Ag5In6 (space group C2/m) by r2SCAN meta-GGA → states at the Fermi level per eV per atom of its element (Ag 4d) 0.050, states at the Fermi level per eV per atom of its element (In 5s) 0.12, states at the Fermi level per eV per atom of its element (In 5p) 0.36
Cs3NaMn2I9 (space group P-3m1) by r²SCAN+U+rVV10 → states at the Fermi level per eV per atom of its element (Mn 3d) 0.16, states at the Fermi level per eV per atom of its element (I 5p) 0.43
AuPdZn2 (space group P4/mmm, #123) by r2SCAN meta-GGA → states at the Fermi level per eV per atom of its element (Pd 4d) 0.20, states at the Fermi level per eV per atom of its element (Au 5d) 0.065, states at the Fermi level per eV per atom of its element (Zn 3d) 0.006
DyRhIn (space group P-62m) by r2SCAN meta-GGA → states at the Fermi level per eV per atom of its element (Dy 5d) 0.62, states at the Fermi level per eV per atom of its element (Rh 4d) 0.42, states at the Fermi level per eV per atom of its element (In 5s) 0.038, states at the Fermi level per eV per atom of its element (In 5p) 0.54
BiNiO6Sr2 (space group P2_1/c, #14) by r²SCAN+U → states at the Fermi level per eV per atom of its element (Sr 4d) 0.001, states at the Fermi level per eV per atom of its element (Bi 6s) 0.006, states at the Fermi level per eV per atom of its element (Bi 6p) 0.002, states at the Fermi level per eV per atom of its element (Ni 3d) 0.049, states at the Fermi level per eV per atom of its element (O 2p) 0.026
hafnium disilicide (HfSi2) (space group Fddd, #70) by r2SCAN meta-GGA → states at the Fermi level per eV per atom of its element (Hf 5d) 0.51, states at the Fermi level per eV per atom of its element (Si 3p) 0.15
Fe4HfSb (space group F-43m, #216) by r2SCAN meta-GGA → states at the Fermi level per eV per atom of its element (Hf 5d) 0.13, states at the Fermi level per eV per atom of its element (Fe 3d) 0.25, states at the Fermi level per eV per atom of its element (Sb 5s) 0.001, states at the Fermi level per eV per atom of its element (Sb 5p) 0.019
L12 PbPt3 by r2SCAN meta-GGA → states at the Fermi level per eV per atom of its element (Pt 5d) 0.36, states at the Fermi level per eV per atom of its element (Pb 6s) 0.003, states at the Fermi level per eV per atom of its element (Pb 6p) 0.056
CuV2Se4 (space group Fd-3m) by r2SCAN meta-GGA → states at the Fermi level per eV per atom of its element (Cu 3d) 0.25, states at the Fermi level per eV per atom of its element (V 3d) 1.42, states at the Fermi level per eV per atom of its element (Se 4p) 0.26
As2Cs2PbS6 (space group P-3m1, #164) by r²SCAN+rVV10 → states at the Fermi level per eV per atom of its element (Pb 6s) 0.008, states at the Fermi level per eV per atom of its element (Pb 6p) 0.00, states at the Fermi level per eV per atom of its element (As 4s) 0.001, states at the Fermi level per eV per atom of its element (As 4p) 0.00, states at the Fermi level per eV per atom of its element (S 3p) 0.053
V2FeCoP2 (space group Pmc21) by r2SCAN meta-GGA → states at the Fermi level per eV per atom of its element (V 3d) 0.53, states at the Fermi level per eV per atom of its element (Fe 3d) 0.36, states at the Fermi level per eV per atom of its element (Co 3d) 0.20, states at the Fermi level per eV per atom of its element (P 3p) 0.022
CrMg2Pt9 (space group P4/mmm, #123) by r2SCAN meta-GGA → states at the Fermi level per eV per atom of its element (Cr 3d) 1.35, states at the Fermi level per eV per atom of its element (Pt 5d) 0.92